{"compound": "indium gallium zinc oxide (InGaZnO4)", "space_group": "P2/m, no. 10", "system": "indium–oxygen divacancy, Ga and Zn ordered in rows, charge 0, spin 1/2, on the In site with 6 O at a mean 2.19 Å and the O site with 3 In and 1 Zn at a mean 2.12 Å, about Cs symmetry, nucleus: In with 6 O at 2.12 to 2.28 Å, 3.99 Å from the atom with the most spin, mean of 2 alike", "method": "HSE06", "remark": "the isotropic part lacks core polarization", "A(¹¹⁵In) principal value (smallest in magnitude) [MHz]": -2.48, "intermediate-magnitude principal value of the ¹¹⁵In hyperfine tensor [MHz]": -3.18, "largest-magnitude principal component of the indium-115 hyperfine interaction [MHz]": -3.27}
{"compound": "cubic indium sesquioxide", "system": "vacancy on the In sublattice, charge +2, spin 3/2, on the In site with 6 O at a mean 2.19 Å, about C2 symmetry, nucleus: In with 6 O at 2.10 to 2.27 Å, 2.27 Å from the atom with the most spin, mean of 2 alike", "method": "HSE06", "remark": "a lower, rearranged state exists; the state is in doubt; the ground state is unsure; the isotropic part lacks core polarization", "A(¹¹⁵In) principal value (smallest in magnitude) [MHz]": -29.4, "intermediate-magnitude principal value of the ¹¹⁵In hyperfine tensor [MHz]": -29.7, "largest-magnitude principal component of the indium-115 hyperfine interaction [MHz]": -30.8}